DFT results

DFT-HSE06 run on SiO₂ on polar GaN surfaces, Ga atom (bonded to 1 H at 1.54 Å and 3 N at 1.96 to 2.01 Å; bonded to the added H; 0.6 Å into the GaN from the interface at the Ga face (0001) of GaN) at an O vacancy with added H (charge -1; 0.9 Å into the amorphous SiO2 from the interface at the Ga face (0001) of GaN) in a stack (remark: one small model of the interface; atoms move off their sites) finished: IAO partial charge on Ga in the ground state = 0.64 e
r²SCAN on HSE06 geometries run on tetragonal strontium titanate, Pt-on-Ti substitution (Pt_Ti), charge +1, spin 1/2, about C1 symmetry, nucleus: O with 1 Pt at 1.93 Å, 1 Ti at 2.07 Å and 3 Sr at 2.64 to 2.78 Å, 1.93 Å from the atom with the most spin (remark: some of the distortion may be the host's own; in a test radical the isotropic part was over 25% off the all-electron value) finished: ¹⁷O isotropic hyperfine coupling constant = -15.1 MHz, axial component of the ¹⁷O hyperfine tensor, (A∥ − A_iso)/2 = -21.3 MHz
LAK ΔSCF on r²SCAN geometries run on In-Ga-O in the amorphous phase (In:Ga at. ratio 1:1), In atom (neighbours O at 2.03, 2.14, 2.17, 2.21 and 2.61 Å; H at 1.85 Å; nearest metal In at 3.20 Å; 1.85 Å from the defect) at an O vacancy holding two H (charge 0; as two H on metals; the missing O was bonded to 3 Ga; nearest metals Ga at 1.6 Å, Ga at 2.1 Å, Ga at 2.4 Å, In at 3.3 Å and Ga at 3.4 Å) (remark: not checked against measurements; a learned potential made the glass; includes a lasting rearrangement of the glass) finished: In 3d core-level binding energy shift relative to the In average in the defect-free film = -0.34 eV
DD-r²SCAN run on HZO (Pc), defect pair of a native O interstitial and a Ta-on-Hf substitution (Oᵢ–Ta_Hf), an ordered alloy, in its lowest form at each charge (remark: the supercell may bias an open shell's anisotropy; not checked against measurements) finished: strain derivative of the defect formation energy, dE_f/dε, for biaxial tension in the (001) plane, q = -2, EF at the VBM = 31 meV/%, dE_f/dε (uniaxial stress ∥ [100], tensile ε > 0, q = -2, EF = E_VBM) = 30 meV/%
TASK on r²SCAN+rVV10 geometries run on 2H-phase MoS₂ (P63/mmc) with 1% F-for-S substitution (dopant concentration 3.7×10²⁰ cm⁻³), bulk layered crystal, periodic array of neutral dopants, at the undoped r2SCAN+rVV10 lattice, site symmetry m, no spin-orbit coupling (remark: not checked against measurements; another form is close in energy, and other methods may prefer it) finished: calculated mean energy of the 2nd-lowest spin-majority impurity band within the band gap above the VB edge = 1.17 eV, calculated bottom of the second-lowest in-gap impurity band in the majority-spin channel, referenced to the valence band maximum = 1.08 eV, calculated top of the second-lowest majority-spin impurity band in the gap above the valence band edge = 1.22 eV, occupation of the second majority-spin in-gap impurity band counted up from the lowest = 0.0 %, localisation on F of the next-to-lowest majority-spin impurity band in the gap = 3 %, projected weight on the fluorine dopant's neighbours of the second-lowest majority-spin impurity band in the band gap = 47 %
rev-vdW-DF2 run on Mo(110) (clean), band of the C-H stretch of CH bonded to two C and Mo (one mode per cell) at the reacting site before the step C5H5* + H* → CpH (earlier: CpH dissociates at a bond to H), 1.1 nm² cell (remark: such values missed their lab check in r2SCAN+rVV10) finished: harmonic normal-mode frequency = 3113 1/cm
DFT-HSE06 run on gallium nitride, defect pair of a Zn-on-Ga substitution and a Mn-on-Ga substitution (Zn_Ga–Mn_Ga), charge +1, spin 1, about Cs symmetry, nucleus: Ga with 4 N at 1.93 to 2.03 Å, 3.2 Å from the atom with the most spin finished: ⁶⁹Ga quadrupole coupling constant = 26.2 MHz, EFG asymmetry parameter η = 0.02, spin density integrated over the atom's Voronoi cell = 0.007 electrons, site-projected net spin of s character (PAW sphere) = 0.003 electrons, atomic p spin population ρp (PAW sphere) = 0.005 electrons, integrated d spin density inside the atomic PAW sphere = -0.001 electrons
DFT-r2SCAN run on amorphous In-Ga-Zn-O (In:Ga:Zn = 3:2:1), Ga atom (bonded to 4 O and 1 H; to 5 O without the defect; 1.87 Å from the defect) at an O vacancy holding two H (charge 0; as two H on metals; the missing O was bonded to 3 In and 1 Ga; nearest metals In at 2.1 Å, Ga at 2.2 Å, In at 2.4 Å, In at 2.4 Å and Ga at 3.7 Å) (remark: not checked against measurements; a learned potential made the glass; with the core hole its sign may differ) finished: initial-state contribution to the Ga 1s binding energy shift from the average over Ga atoms in the defect-free film = -0.16 eV, initial-state Ga 1s core-level binding energy shift relative to the same atom in the defect-free structure = -0.14 eV